Simulation summary

AgMg2InS4 (Cmmm, orthorhombic) by DFT-HSE06 => formation energy -1.0 eV/atom
ScNb (Pm-3m) by DFT-r2SCAN => formation energy 0.3 eV/atom
Ba2AuP (Pmc21, orthorhombic) by r²SCAN+rVV10 => formation energy -1.0 eV/atom
Co3AlO6 (Pc, monoclinic) by DFT-r2SCAN => formation energy -1.8 eV/atom
CoMnCr4O8 (F-43m, cubic) by r²SCAN+U => formation energy -2.2 eV/atom
Nb3C2Se (P63/mmc) by DFT-PBEsol => formation energy -0.7 eV/atom
Hf3Bi (Pm-3n, cubic) by r²SCAN+rVV10 => formation energy -0.1 eV/atom
Zn2AlTaN4 (Pc, monoclinic) by DFT-HSE06 => formation energy -0.8 eV/atom